{"compound": "normal Hf-O bond in the near-interface region of HfO2 on GaN(0001)", "system": "1.4 Å into the amorphous HfO2 from interface 1, the Ga face, (0001), of GaN against HfO2, total charge 0, reaction: among the atoms of Hf-O + H2, a step that breaks H-H and forms O-H, Hf-H and Hf-H", "method": "HSE06 + transition-state theory with a kT/h prefactor", "remark": "one path at one site in one model; a more direct path may be much lower; not checked against measurements", "lg(kf/s⁻¹), ZPE-corrected, at 125 °C": 2.2, "lg(kf/s⁻¹), ZPE-corrected, at 400 °C": 6.8, "log10 kr (s⁻¹, ZPE-corrected, T = 125 °C)": 0.9, "log10 kr (s⁻¹, ZPE-corrected, T = 400 °C)": 6.1}
{"compound": "cubic CSi", "space_group": "F-43m", "system": "(110) biaxial tension, equal in-plane strains, zero out-of-plane normal stress", "method": "r2SCAN", "strain along the plane normal under 0.8% biaxial strain [%]": -0.2, "strain along the plane normal under 2% biaxial strain [%]": -0.5, "strain along the plane normal under 4% biaxial strain [%]": -0.8, "strain along the plane normal under 6% biaxial strain [%]": -1.1, "strain along the plane normal under 8% biaxial strain [%]": -1.3, "strain along the plane normal under 10% biaxial strain [%]": -1.4}
{"compound": "rutile TiO2(110), clean surface", "system": "reaction TiCl4 → TiCl3* + Cl* (dissociative adsorption), A = 1.15 nm² per surface cell", "method": "RPBE//r2SCAN+rVV10", "remark": "not checked against measurements; sensitive to the slab's thickness", "adsorption energy before reaction (negative if bound) [eV]": 0.40, "E_rxn (product vs. separated reactants) [eV]": -0.27, "energy of reaction from isolated reactants to product, at the best site identified [eV]": -0.32}
{"compound": "an O vacancy with added N near the interface of Al2SiO5 on GaN(0001)", "system": "0.8 Å into the amorphous Al2SiO5 from interface 1, the Ga face, (0001), of GaN against Al2SiO5", "method": "HSE06", "remark": "one site in one model; not checked against measurements", "N binding energy at fixed charge state q = +1 (free-atom reference, positive = bound) [eV]": 3.11, "N binding energy at fixed charge state q = 0 (free-atom reference, positive = bound) [eV]": 5.06, "BE w.r.t. free N atom (positive = bound, EF at GaN CB edge) [eV]": 6.12}
{"compound": "amorphous In-Ga mixed oxide with a molar In-to-Ga ratio of 1:2", "system": "In atom (neighbours O at 2.09, 2.11, 2.11, 2.15 and 2.31 Å; nearest metal Ga at 3.09 Å; 4.06 Å from the defect) at an O vacancy holding one H (charge 0; as H on metal; the missing O was bonded to 2 In and 2 Ga; nearest metals Ga at 1.7 Å, Ga at 2.3 Å, In at 2.4 Å, In at 2.6 Å and Ga at 3.6 Å)", "method": "LAK on r2SCAN geometries", "remark": "not checked against measurements; a learned potential made the glass; it may ionize in a larger cell; the isotropic part lacks core polarization; this form is never the stable one in HSE06", "¹¹⁵In isotropic hyperfine coupling constant [MHz]": 94.0, "smallest-magnitude eigenvalue of the In-115 hyperfine matrix [MHz]": 92.0, "¹¹⁵In A-tensor principal value (middle by absolute value) [MHz]": 92.0, "largest-magnitude principal value of the ¹¹⁵In hyperfine tensor [MHz]": 99.0}
{"compound": "α-cristobalite SiO2(101) slab with single (Q3) silanols at a coverage of 4.9 nm⁻²", "system": "C atom (in C8H23HfN4; bonded to 3 H and N; C-N 1.47 Å; one of 2 alike) of the adsorbed product of the step O-Hf(NEtMe)3* + Me2NNH2 → O-Hf(NEtMe)2(NHNMe2)* + HNEtMe (earlier: Hf(NEtMe)4 binds at O-H and loses NEtMe as HNEtMe), surface coverage 0.61 nm⁻²", "method": "r2SCAN ΔSCF on r2SCAN+rVV10 geometries", "remark": "not checked against measurements; the product may have lower forms", "core-level C 1s binding-energy shift (relative to C bonded to 3 H and N in gaseous Me2NNH2, a mean over 2 such atoms) [eV]": -0.15, "initial-state part of the C 1s shift (relative to C bonded to 3 H and N in gaseous Me2NNH2, a mean over 2 such atoms) [eV]": 0.77, "final-state (screening) part of the C 1s shift (relative to C bonded to 3 H and N in gaseous Me2NNH2, a mean over 2 such atoms) [eV]": -0.92}
{"compound": "La:HfO2 in the antipolar Pbca phase with 6.25% cation-site substitution and compensating vacancies on 1.56% of the O sublattice, dopants filling adjacent polar-phase (010) cation planes in turn", "system": "Hf30La2O63 supercell, cell shape and volume relaxed to zero stress", "method": "r2SCAN+rVV10", "cell volume normalised by the number of cation sites [Å3]": 33.58}
{"compound": "HfO4Zr", "space_group": "Pc", "system": "pair made of titanium on the hafnium site and aluminum on the zirconium site, alloy with ordered site occupancies, energetically preferred defect structure taken separately for each charge", "method": "DD-r2SCAN", "remark": "not checked against measurements", "lowest eigenvalue of the elastic dipole tensor in charge state -1, with the Fermi level at the VBM (positive for lattice expansion) [eV]": -16.4, "middle of the three eigenvalues of the elastic dipole P, charge state q = -1, Fermi level pinned at the VBM, P > 0 for expansion [eV]": -6.1, "maximum principal elastic dipole, charge -1, EF − E_VBM = 0 (positive for expansion) [eV]": 0.1}
{"compound": "O vacancy with 2 N in place of 2 O beside it near the interface of orthorhombic HfO2(100) on amorphous SiO2", "system": "in orthorhombic HfO2, 0.7 Å from interface 1", "method": "HISS", "remark": "one site in one model; a metastable level in HSE06; involves a charge at which two N have bonded as N2 or its anion; the defect moves or rebonds away from this site; includes a wider rearrangement of the stack; the same calculation in HSE06 missed its lab check", "(+5/+4) charge transition level above the VBM of orthorhombic HfO2 [eV]": 1.66, "(+3/+2) charge transition level above the VBM of orthorhombic HfO2 [eV]": 4.25, "(+2/+1) charge transition level above the VBM of orthorhombic HfO2 [eV]": 5.44}
{"compound": "cubic NV", "space_group": "Fm-3m", "system": "brittle cleavage parallel to the (110) crystallographic plane, cleaved between atomic layers 1.45 Å apart, each surface terminated by both V and N", "method": "RPBE on rescaled r2SCAN geometries", "remark": "not checked against measurements; may be of another magnetic state; in r2SCAN the structure is unstable, or nearly so, even before it's strained", "ideal cleavage strength (rigid separation, estimated at the opening where the r2SCAN stress peaks) [GPa]": 34.9}
{"compound": "zinc-blende CdTe", "system": "tantalum on the cadmium site, total magnetic moment 1 μB for q = +2 and 2 μB for q = +1", "method": "DD-r2SCAN", "remark": "such barriers missed their lab check, and real ones can be far lower", "classical electron capture barrier at charge +2 from the configuration coordinate diagram [eV]": 0.97, "Marcus barrier for electron capture in charge state +2 [eV]": 1.04, "classical hole-capture energy barrier from the crossing of the configuration-coordinate curves, initial charge +1 [eV]": 0.08, "ΔEb for h⁺ capture (Marcus), initial charge state +1 [eV]": 0.07}
{"compound": "clean W(110)", "system": "Al atom (bonded to 3 C, and to 3 W of the surface) of intact adsorbed AlMe3, surface coverage 0.88 nm⁻²", "method": "r2SCAN+rVV10", "remark": "at best metastable, as a reacted form is lower", "minimum bond distance r_min(Al–C) [Å]": 2.00, "largest bonded Al–C distance [Å]": 2.01, "closest Al–W contact distance to the surface [Å]": 2.69, "largest Al(adsorbate)–W(surface) bond distance [Å]": 2.73, "z coordinate relative to the highest non-hydrogen atom of the slab without adsorbate [Å]": 2.2}
{"compound": "reaction Ir(MeCp)(chd)* → Ir(MeCp)* + chd* on Ir(111) precovered with 5.6 NH per nm²", "system": "1.61 nm² cell, chd: 1,3-cyclohexadiene", "method": "harmonic transition-state theory on RPBE//rev-vdW-DF2", "remark": "the layer has a lower arrangement that the search missed; the search may have missed a lower arrangement of the layer; a lower path, on which other bonds change too, may exist; DFT didn't follow the whole path; may be too fast, as any rise to the separated fragments isn't counted; the reactant is unbound in this method, so this means little", "lg(k_fwd/s⁻¹) at 200 °C": -10.9, "lg(k_fwd/s⁻¹) at 300 °C": -6.6, "lg(k_fwd/s⁻¹) at 400 °C": -3.6}
{"compound": "cubic Al8As7Sb", "space_group": "F-43m", "system": "palladium on the aluminum site, ordered alloy, 16e site, 3 As + 1 Sb neighbours at a mean 2.49 Å", "method": "HSE06", "highest thermodynamically stable charge state [e]": 1}
{"compound": "an extra Ru atom in amorphous La2Hf2O7", "system": "charge +1, mean over cells", "method": "r2SCAN", "remark": "a learned potential made the glass", "Bader atomic charge of Ru at the TS of the hop [e]": 0.64, "net spin moment at the transition state of migration [μB]": 1, "minimum Ru–neighbour separation at the saddle point of the migration path [Å]": 2.00, "saddle-point strain energy of the amorphous network during migration [eV]": 1.94}
{"compound": "clean TiN(100) surface", "system": "surface Ti atom (bonded to 5 N, and to O of the adsorbate; 0.1 Å below the adsorbate-free surface's top heavy atom) beside intact adsorbed COS, surface coverage 0.86 nm⁻²", "method": "PBEsol ΔSCF on r2SCAN+rVV10 geometries", "remark": "its lab check passed, but had no case like this; its calibration, in a metal, may not carry over", "Ti 2p3/2 core-level binding energy relative to EF (calibrated against one experimental peak) [eV]": 454.93}
{"compound": "reaction Co(CH3C(CH2)CH3)(tmeda)Cl* → Co(tmeda)Cl* + CH3C(CH2)CH3* on Al/Co-terminated CoAl(110)", "system": "tmeda: tetramethylethylenediamine", "method": "r2SCAN+rVV10//rev-vdW-DF2", "remark": "the same calculation in rev-vdW-DF2 missed its lab check; a bond is so stretched that an adsorbate may be little more than its pieces; the energy of spin polarization is rev-vdW-DF2's; may be too high, as its change with spin is borrowed; the slab's lower magnetic state isn't used", "energy barrier for the surface reaction from the adsorbed initial state [eV]": 1.00}
{"compound": "amorphous In-Zn mixed oxide with a molar In-to-Zn ratio of 1:2", "system": "O atom (bonded to 1 In and 3 Zn at 1.99 to 2.17 Å), pristine structure from quench run 7", "method": "HSE06 on r2SCAN geometries", "remark": "such values missed their lab check; a learned potential made the glass; the sign means little, as η is near 1", "¹⁷O QCC (C_Q) [MHz]": -3.31}
{"compound": "amorphous In-Ga-Zn oxide (In:Ga:Zn = 3:1:1)", "system": "In atom (bonded to 6 O; 3.88 Å from the defect) at an O vacancy holding one H (charge -1; as H on metal; the missing O was bonded to 2 In and 2 Zn; nearest metals Zn at 1.7 Å, In at 1.9 Å, Zn at 2.2 Å, In at 2.4 Å and Zn at 3.3 Å)", "method": "LAK on r2SCAN geometries", "remark": "such values missed their lab check, which had only other elements; a learned potential made the glass; it may ionize in a larger cell; metals trap two of the electrons, and in HSE06 such forms are almost never as stable as charge +1", "¹¹⁵In quadrupolar coupling constant C_Q [MHz]": 234}
{"compound": "ZB ZnS(110) at a coverage of 1 H2S per top-layer Zn (2/3 as H2S*, 1/3 as SH* + H*)", "system": "band of the S-H stretch of hydrogen-bonded SH2 bonded to Zn (the lower in wavenumber of 2 such; one mode per cell) at the reacting site after the step S-H* + SiMe3(NMe2) → S-SiMe3* + HNMe2, in-plane cell area of 1.2 nm²", "method": "r2SCAN+rVV10", "remark": "the product may have lower forms", "d_avg of the bonds involved in the stretching mode [Å]": 1.417, "longitudinal interatomic force constant (Cartesian IFC) of the bond [eV/Å²]": 12.8, "H···S H-bond distance [Å]": 2.11}
{"compound": "the gas-phase protolysis CoCl2 + HCOOH → Co(HCOO)Cl + HCl", "method": "transition-state theory with Eckart tunneling on ωB97M-V//ωB97X-D3(BJ)", "remark": "this method missed its lab check on rates; overstated, as the saddle lies below the reactants", "base-10 logarithm of the limiting high-pressure rate constant k∞ in cm³ molecule⁻¹ s⁻¹ at 100 °C": -10.9, "base-10 logarithm of the limiting high-pressure rate constant k∞ in cm³ molecule⁻¹ s⁻¹ at 200 °C": -11.3, "base-10 logarithm of the limiting high-pressure rate constant k∞ in cm³ molecule⁻¹ s⁻¹ at 300 °C": -11.6, "base-10 logarithm of the limiting high-pressure rate constant k∞ in cm³ molecule⁻¹ s⁻¹ at 400 °C": -11.7}
{"compound": "A-type La2O3", "system": "cobalt on the lanthanum site, charge +2, spin 3, about Cs symmetry, nucleus: Co with 4 O at 1.79 to 1.84 Å, part of the defect and with the most spin", "method": "r2SCAN on HSE06 geometries", "remark": "not checked against measurements; a lower, rearranged state exists", "CQ(⁵⁹Co) [MHz]": 70.0}
{"compound": "reaction of gaseous W(C6H6)2 with 2 SiH4(g) to give solid WSi2, 2 C6H6(g) and 4 H2(g)", "method": "CCSD(T) with measured sublimation enthalpies and rev-vdW-DF2's formation energy of the solid", "reaction enthalpy ΔH at T = 298 K [eV]": -3.77}
{"compound": "cubic AlRu", "space_group": "Pm-3m", "system": "Nb randomly substituted for Al, c = 11.8/100 per lattice site, or 24% relative to Al sites only", "method": "PBEsol", "smallest nearest-neighbour separation between niobium atoms [Å]": 3.05, "d_min(Nb–Al) [Å]": 2.89, "d_min(Nb–Ru) [Å]": 2.55, "smallest nearest-neighbour separation between aluminum atoms [Å]": 2.92, "d_min(Al–Ru) [Å]": 2.56, "smallest nearest-neighbour separation between ruthenium atoms [Å]": 2.88}
{"compound": "amorphous mixed oxide of indium, gallium and zinc in the atomic proportions 1:3:6", "system": "In atom (bonded to 5 O; 3.72 Å from the defect) at interstitial H (charge -1; as H on metal; nearest metals Zn at 1.6 Å, Zn at 1.8 Å, Ga at 2.5 Å, Zn at 3.1 Å and In at 3.2 Å)", "method": "r2SCAN", "remark": "such values missed their lab check, which had only other elements; a learned potential made the glass; usually not the lowest form at this charge", "¹¹⁵In quadrupolar coupling constant C_Q [MHz]": 170, "asymmetry parameter of the nuclear quadrupole interaction": 0.54}
{"compound": "orthorhombic IrSi", "space_group": "Pnma", "system": "added Rh atom, having replaced one Ir by kick-out, that Ir pushed off its site", "method": "r2SCAN", "net Bader charge of rhodium [e]": -0.50, "local magnetic moment on Rh [μB]": 0, "Ω_rel [Å3]": 19.3, "minimum Rh-Si distance [Å]": 2.39, "minimum Rh-Ir distance [Å]": 2.78}
{"compound": "an O vacancy near the interface of amorphous ZrO2 on amorphous SiO2", "system": "5.6 Å into the amorphous SiO2 from interface 2, at a site bonded to 2 Si", "method": "HSE06", "remark": "one site in one model", "net spin magnetic moment in charge state 0 [μB]": 0.00, "smallest Si-Si interatomic distance across the vacant site (charge state 0) [Å]": 2.35}
{"compound": "intermediate in the aqueous cleavage of the Si-O bond of SiH3-OH by OH⁻", "system": "3 further explicit waters, etchant at 1 mol/L, associative path; at this point: adduct", "method": "B3LYP-D4/C-PCM", "d(Si–O) for the bond to the leaving group [Å]": 1.843}
{"compound": "N_Si associated with H near the interface between SiO2 and Si(001), model 2", "system": "0.8 Å from interface 1 on the amorphous SiO2 side", "method": "HSE06", "remark": "one site in one model; its rebonding leaves an atom further out short of a bond; its depth differs with its charge", "net spin magnetic moment in charge state +1 [μB]": 1, "largest Hirshfeld atomic magnetic moment, on Si, in charge state +1 [μB]": 0.52}
{"compound": "transition state of the gas-phase ligand exchange Ni(acac)2 + SiH3N(CH3)2 → Ni(N(CH3)2)(acac) + SiH3OC(CH3)(CHC(CH3)(O))", "system": "triplet path, step 1 of 2; acac: acetylacetonate", "method": "ωB97X-D3(BJ)", "Si-O bond distance (bond that forms during the reaction) [Å]": 1.77, "bond order (Mayer) of the Si–O bond formed on going from reactants to products": 0.72}
{"compound": "coherently strained Al0.25Ga0.75N on GaN(0001)", "system": "added F atom (bonded to 3 Ga at 2.19 Å; 1.6 Å into the GaN from the interface at the Ga face (0001) of GaN) at an N vacancy with added F (charge +2; 1.6 Å into the GaN from the interface at the Ga face (0001) of GaN) in a stack", "method": "HSE06 ΔSCF", "remark": "atoms' shifts narrowly missed their lab check; one small model of the interface; the alloy is an ordered stand-in", "F 1s line position on the binding-energy scale (GaN VBM at zero, calibrated to one measured line) [eV]": 685.15}
{"compound": "Co(cyclo[C(CHCH3)CHCHCHCH])(EtCp) adsorbed on Co/Si-terminated CoSi2(110)", "method": "r2SCAN+rVV10//rev-vdW-DF2", "remark": "the same calculation in rev-vdW-DF2 missed its lab check", "formation energy relative to Co(s), CH4(g) and H2(g) [eV]": 14.82}